Formula, Symmetry, Case, Functional, Remark, Surface energy σ [J/m²], measured
SrCaTi2O6(100) surface, "I-42m, tetragonal", 10.9 Å thick layer, PBEsol, doubtful: it includes the strain energy of another functional's geometry, 1.14, -
GaVC2(11-20) surface, "R3m, rhombohedral", 8.2 Å thick layer, LDA, doubtful: it includes the strain energy of another functional's geometry, 2.18, -
PtNiGe2(100) surface, "Pmn21, orthorhombic", 5.4 Å thick layer, rev-vdW-DF2, doubtful: it includes the strain energy of another functional's geometry, 1.52, -
HfMoN2(11-20) surface, "P-6m2, hexagonal", 9.1 Å thick layer, r2SCAN, doubtful: it includes the strain energy of another functional's geometry, 1.54, -
W2GeSi3(110) surface, "P4mm, tetragonal", 9.2 Å thick layer, rev-vdW-DF2, doubtful: it includes the strain energy of another functional's geometry, 2.37, -
LiFe6Ge4, R-3m, "(0001) surface, 6.4 Å film", PBEsol, -, 1.76, -
hcp Ag, P63/mmc, "(0001) surface, 9.5 Å film", r2SCAN, -, 0.89, Ag (Fm-3m): mean surface energy 1.13 J/m²
CoNiSi2(100) surface, "P21, monoclinic", 8.9 Å thick layer, PBE, -, 1.93, -
TiMoN(110) surface, "Imma, orthorhombic", 7.4 Å thick layer, PBEsol, -, 2.90, -
In2Ga2AlAs5(11-20) surface, "R3m, rhombohedral", 8.4 Å thick layer, PBE, -, 0.47, -
molybdenum(110) surface, -, 13.4 Å thick layer, CHGNet 0.3.0 (machine-learned potential), -, 1.93, Mo (Im-3m): mean surface energy 1.96 J/m² (solid at melting point)
Ni3Fe(100) surface, "I4/mmm, tetragonal", 5.2 Å thick layer, PBEsol, -, 2.75, -
In3GaP4(010) surface, "Cm, monoclinic", 6.1 Å thick layer, MACE-MPA-0 (machine-learned potential), -, 0.58, -
Al2NP(11-20) surface, "P3m1, trigonal", 3.5 Å thick layer, PBE, -, 0.34, -
Ru2PAs(100) surface, "Pmn21, orthorhombic", 4.8 Å thick layer, PBE, doubtful: it includes the strain energy of another functional's geometry, 1.52, -
vaesite (nickel disulfide), -, "(001)-oriented surface, 11.0 Å thick layer", PBEsol, -, 0.35, -
In2Ga2PAs3(11-20) surface, "R3m, rhombohedral", 8.2 Å thick layer, r2SCAN, doubtful: it includes the strain energy of another functional's geometry, 0.56, -
NbWSi4(100) surface, "C2/m, monoclinic", 12.1 Å thick layer, MACE-MPA-0 (machine-learned potential), -, 1.97, -
FeB4, Pnnm, "(001) surface, 9.0 Å film", r2SCAN, doubtful: it includes the strain energy of another functional's geometry, 2.61, -
RuIr, P-6m2, "(11-20) surface, 6.8 Å film", PBEsol, -, 3.66, -
Ni2Ag3(100) surface, "C2/m, monoclinic", 7.6 Å thick layer, EAM (force field), -, 1.13, -
D0a TaNi3(100) surface, -, 8.5 Å thick layer, PBE, -, 2.24, -
ZrGeSi(010) surface, "Fdd2, orthorhombic", 4.6 Å thick layer, PET-OMat-S (machine-learned potential), -, 1.34, -
CaFe2PAs(100) surface, "I4mm, tetragonal", 5.8 Å thick layer, PBEsol, doubtful, 1.90, -
BeHgZnTe3(010) surface, "Cm, monoclinic", 8.5 Å thick layer, PBE+D3(BJ), doubtful: it includes the strain energy of another functional's geometry, 0.47, -
Ta2GeSi3, Amm2, "(010) surface, 7.0 Å film", PBEsol, -, 2.28, -
HfTiN, Cmmm, "(010) surface, 7.5 Å film", PET-MAD-S 1.6 (machine-learned potential), -, 2.72, -
MnFePdNi(110) surface, "Pmm2, orthorhombic", 6.4 Å thick layer, PBEsol, -, 1.96, -
LaFeSi(100) surface, "P4/nmm, tetragonal", 4.0 Å thick layer, vdW-DF-C09, doubtful: it includes the strain energy of another functional's geometry, 1.66, -
AgCuIn2S4(100) surface, "I-4, tetragonal", 14.0 Å thick layer, PBE+D3(BJ), doubtful: it includes the strain energy of another functional's geometry, 1.04, -
sinoite (disilicon dinitride oxide), -, "(110)-oriented surface, 18.8 Å thick layer", LDA, doubtful: it includes the strain energy of another functional's geometry, 2.16, -
IrRh2Sn(100) surface, "I4/mmm, tetragonal", 4.0 Å thick layer, PET-MAD-S 1.6 (machine-learned potential), -, 1.70, -